With DD-r²SCAN, we obtain for selenium at the oxygen position in monoclinic hafnia (O site, CN = 3 (Hf), d_avg = 2.08 Å, M = 0 μB (q = +2), 1 μB (q = +1)) (remark: it has rearranged away from the named sites; a lower electronic state was found; one charge is never the lowest (negative U); the host also self-traps holes; such values missed their lab check) a PL band width W(0 K) for hole capture by the +1 state of 0.51 eV.